{"compound": "MgInAsSe", "space_group": "R3m", "method": "hybrid DFT (HSE06)", "calculated smallest direct gap [eV]": 1.317}
{"compound": "wurtzite aluminum monophosphide", "method": "DFT (PBEsol)", "calculated smallest direct gap [eV]": 2.313, "experiment": "AlP (F-43m): smallest direct gap = 3.6 eV (298 K)"}
{"compound": "AsCl5 (arsenic(V) chloride)", "space_group": "P6_3/mmc", "method": "PBE0", "calculated smallest direct gap [eV]": 3.474}
{"compound": "ordered Mg0.5Hg0.5S", "space_group": "Cm", "system": "+2% biaxial strain in the (001) plane, other dimensions held", "method": "DFT-LDA", "calculated smallest direct gap [eV]": 1.113}